DFT results

crystal, space group, system, method, result
N1 Zr1, Fm-3m, vanadium interstitial defect, r²SCAN, Bader charge of V 0.81 e; magnetic moment of V 0 μB; relaxation volume 18.8 Å³; shortest V-N distance 1.96 Å; shortest V-Zr distance 2.07 Å
C2 Si1 Ti3, P6_3/mmc, vanadium incorporated on the Si sublattice, r²SCAN, Bader charge of V 0.06 e; magnetic moment of V 1.54 μB; relaxation volume 4.2 Å³; shortest V-Ti distance 2.75 Å; shortest V-Si distance 2.84 Å
N6 Ta5, P6_3/mcm, vanadium interstitial defect, r²SCAN, Bader charge of V 1.46 e; magnetic moment of V 2.04 μB; relaxation volume 4.9 Å³; shortest V-N distance 2.15 Å
WN, Pm-3m, V migration by the interstitial mechanism, r²SCAN, Bader charge of V (at the transition state) 1.45 e; magnetic moment of V (at the transition state) 0.94 μB; relaxation volume (at the transition state) 14.1 Å³; shortest V-N distance (at the transition state) 1.77 Å
TiSi2, Fddd, interstitial V, r²SCAN, Bader charge of V 0.49 e; magnetic moment of V 0 μB; relaxation volume 18.9 Å³; shortest V-Si distance 2.30 Å; shortest V-Ti distance 2.46 Å
4H-SiC, -, "Al incorporated on the Si sublattice neighboring vanadium incorporated on the Si sublattice, 4H polytype, charge 0, on the Si site with 4 C at 1.89 to 1.90 Å and the Si site with 4 C at 1.88 to 1.89 Å, atom: V with 4 C at 1.88 to 1.94 Å, part of the defect", r²SCAN, Bader charge of V (ground state) 1.62 e